{"formula": "rhombohedral NaTaN2", "sg": "R-3m", "case": "He_i center", "xc": "DFT (r2SCAN)", "binding energy Eb of one inserted He atom [eV]": -1.34, "volume occupied by a single inserted He atom [Å³]": 7.0, "change in total magnetic moment of the cell on adding one He atom [μB]": 0.00}